Calculated properties

r²SCAN+rVV10 gives In2GaF5 (space group C2/c) a constant-volume specific heat (Cv, 298 K) of 0.447 J/g·K.
r2SCAN gives Cu$_{2}$CdSiTeS$_{3}$ (space group Cm) a constant-volume specific heat (Cv, 298 K) of 0.368 J/g·K.
r²SCAN+rVV10 gives Ba$_{8}$SrSb$_{6}$ (space group R-3) a constant-volume specific heat (Cv, 298 K) of 0.193 J/g·K.
r²SCAN+rVV10 predicts that β-HfNI has a constant-volume specific heat (Cv, 298 K) of 0.197 J/g·K.
r2SCAN gives Sn$_{5}$O$_{2}$(PO$_{4}$)$_{2}$ (space group P-1) a constant-volume specific heat (Cv, 298 K) of 0.383 J/g·K.
r2SCAN gives NdOF (space group Pnma) a constant-volume specific heat (Cv, 298 K) of 0.355 J/g·K.
r²SCAN+rVV10 predicts that La$_{2}$Se$_{3}$ (space group P2$_{1}$/m) has a constant-volume specific heat (Cv, 298 K) of 0.235 J/g·K.
r2SCAN predicts that CaGeF (space group R-3m) has a constant-volume specific heat (Cv, 298 K) of 0.523 J/g·K.
r²SCAN+rVV10 predicts that SiOF$_{2}$ (space group P2$_{1}$) has a constant-volume specific heat (Cv, 298 K) of 0.817 J/g·K.
r²SCAN+rVV10 gives alpha-PbO a constant-volume specific heat (Cv, 298 K) of 0.197 J/g·K.
r2SCAN predicts that Cu$_{2}$CdSiTe$_{2}$S$_{2}$ (space group Fmm2) has a constant-volume specific heat (Cv, 298 K) of 0.314 J/g·K.
r2SCAN predicts that TlPO$_{4}$ (space group Cmcm) has a constant-volume specific heat (Cv, 298 K) of 0.343 J/g·K.
r2SCAN gives LiBa$_{4}$CuO$_{4}$(CO$_{3}$)$_{2}$ (space group I-42m) a constant-volume specific heat (Cv, 298 K) of 0.415 J/g·K.
r²SCAN+U gives AgCrO$_{2}$ (space group P2/c) a constant-volume specific heat (Cv, 298 K) of 0.397 J/g·K.
r2SCAN gives Cs2Sr2(CO3)3 (space group I213) a constant-volume specific heat (Cv, 298 K) of 0.439 J/g·K.
r2SCAN predicts that ordered Ba$_{0.5}$Sr$_{1.5}$Sn (space group Pmc2$_{1}$) has a constant-volume specific heat (Cv, 298 K) of 0.231 J/g·K.
r2SCAN gives Sr2CuO3 (space group Immm) a constant-volume specific heat (Cv, 298 K) of 0.448 J/g·K.
r²SCAN+U gives CaCoP$_{4}$O$_{12}$ (space group C2/c) a constant-volume specific heat (Cv, 298 K) of 0.687 J/g·K.
r²SCAN+U predicts that CaLaMnMoO$_{6}$ (space group Pc) has a constant-volume specific heat (Cv, 298 K) of 0.476 J/g·K.
r2SCAN predicts that RbGa$_{3}$(SeO$_{3}$)$_{2}$F$_{6}$ (space group P6$_{3}$mc) has a constant-volume specific heat (Cv, 298 K) of 0.534 J/g·K.
r²SCAN+rVV10 predicts that In$_{3}$ZrF$_{7}$ (space group P1) has a constant-volume specific heat (Cv, 298 K) of 0.437 J/g·K.
r²SCAN+rVV10 gives AgCuZnSiTe4 (space group I-4) a constant-volume specific heat (Cv, 298 K) of 0.245 J/g·K.
r²SCAN+U predicts that Zn$_{2}$V$_{3}$O$_{8}$ (space group P1) has a constant-volume specific heat (Cv, 298 K) of 0.585 J/g·K.
r2SCAN predicts that Lu15ScO24 (space group C2) has a constant-volume specific heat (Cv, 298 K) of 0.263 J/g·K.